Calculated properties

Within PBEsol+DMFT at 600 K, paramagnetic, Ru2Ba2O7 in Ima2, No. 46 is found to have a max. local √⟨m_z²⟩ (DMFT) of 2.60 Bohr magnetons, a maximum persistent local magnetic moment along one axis in the paramagnetic state (DMFT) of 2.24 Bohr magnetons and a paramagnetic DFT+DMFT gap of 0.0 eV. Within PBEsol+DMFT at 600 K, paramagnetic, CoCs2SiO4 in Cmc21, No. 36 is found to have a max. local √⟨m_z²⟩ (DMFT) of 2.91 Bohr magnetons and a maximum persistent local magnetic moment along one axis in the paramagnetic state (DMFT) of 2.88 Bohr magnetons. Within PBEsol+DMFT at 600 K, paramagnetic, ilmenite-type manganese metastannate is found to have a max. local √⟨m_z²⟩ (DMFT) of 4.87 Bohr magnetons, a maximum persistent local magnetic moment along one axis in the paramagnetic state (DMFT) of 4.86 Bohr magnetons and a paramagnetic DFT+DMFT gap of 2.8 eV. Within r2SCAN+DMFT at 600 K, paramagnetic, MgNi4O9 in P2/c, No. 13 is found to have a max. local √⟨m_z²⟩ (DMFT) of 1.85 Bohr magnetons and a maximum persistent local magnetic moment along one axis in the paramagnetic state (DMFT) of 1.77 Bohr magnetons. Mn3Zn2O8 in P63mc, No. 186 was studied in PBEsol+DMFT at 600 K, paramagnetic, where its max. local √⟨m_z²⟩ (DMFT) equals 3.15 Bohr magnetons, its maximum persistent local magnetic moment along one axis in the paramagnetic state (DMFT) equals 2.95 Bohr magnetons and its paramagnetic DFT+DMFT gap equals 1.87 eV. Ni9ZnO10 in P-1, No. 2 was studied in PBEsol+DMFT at 600 K, paramagnetic, where its max. local √⟨m_z²⟩ (DMFT) equals 1.91 Bohr magnetons, its maximum persistent local magnetic moment along one axis in the paramagnetic state (DMFT) equals 1.89 Bohr magnetons and its paramagnetic DFT+DMFT gap equals 3.98 eV. Cu2SrO3 in Cmmm, No. 65 was studied in PBEsol+DMFT at 600 K, paramagnetic, where its max. local √⟨m_z²⟩ (DMFT) equals 0.92 Bohr magnetons and its maximum persistent local magnetic moment along one axis in the paramagnetic state (DMFT) equals 0.79 Bohr magnetons. spinel V2MnO4 was studied in PBEsol+DMFT at 600 K, paramagnetic, where its max. local √⟨m_z²⟩ (DMFT) equals 4.82 Bohr magnetons, its maximum persistent local magnetic moment along one axis in the paramagnetic state (DMFT) equals 4.80 Bohr magnetons and its gap in the paramagnetic DMFT spectral function equals 0.8 eV.